Calculated properties

- TlScGeBr6 in #149: r²SCAN+rVV10 effective mass of electrons 7.10 m0
- CuRhNi$_{2}$ in P4/mmm, no. 123: r2SCAN Ni 3d electron count per atom (filled states) 8.8, barycentre of the filled part of the Ni 3d band referenced to the Fermi energy -2.00 eV, Rh 4d electron count per atom (filled states) 8.3, barycentre of the filled part of the Rh 4d band referenced to the Fermi energy -3.22 eV, Cu 3d electron count per atom (filled states) 9.8, barycentre of the filled part of the Cu 3d band referenced to the Fermi energy -2.88 eV
- Rh$_{3}$Tl$_{2}$KF$_{12}$ in R$\bar{3}$m, no. 166: r2SCAN n-type DOS effective mass 7.3 m0, effective density of states in the conduction band at 300 K 5e+20 cm⁻³, energy of the next conduction band above the lowest one 0.00 eV, hole mass 8.3 m0, m$_{dh}$* 8.9 m0, hole effective density of states (Nv) at 300 K 6.7e+20 cm⁻³
- K2TlZn2F7 in I4/mmm: HSE06 calculated band-gap energy 5.5 eV
- PaK$_{2}$CsF$_{8}$ in I$\bar{4}$m2, no. 119: r2SCAN volume per atom 19 Å3/atom
- GaNi$_{3}$Mn$_{2}$ in P$\bar{3}$m1, no. 164: r2SCAN abs(C$_{Q}$) for Ga 3.22 MHz, maximum gallium nuclear quadrupole resonance (NQR) frequency 1.61 MHz
- OsSm$_{3}$ in Pnma, no. 62: r2SCAN real part of the relative permittivity at 633 nm 2.1, absorptive part ε$_{2}$ of the complex permittivity for 633 nm light 23
- hexagonal AlCe$_{3}$: r2SCAN Al-site V$_{zz}$ -0.29 ×10²¹ V/m², η$_{Q}$(Al) 0.00, abs(C$_{Q}$) for Al 1.04 MHz, maximum aluminum nuclear quadrupole resonance (NQR) frequency 0.311 MHz